{"formula": "HfScAl3", "sg": "C2", "xc": "r²SCAN", "avg. distance from Sc to its 13 NNs [angstrom]": 3.115}